Calculated properties

| formula | space group | theory | result |
|---|---|---|---|
| Ba2H2BrF | P3m1 | r2SCAN+rVV10 | density 4.81 g/cm³; cohesive energy 3.98 eV/atom |
| Li1 Na2 Sb1 | P63/mmc | r2SCAN meta-GGA | density 2.82 g/cm³; E_hull (compound itself excluded from the hull) -4 meV/atom; cohesive energy 2.21 eV/atom |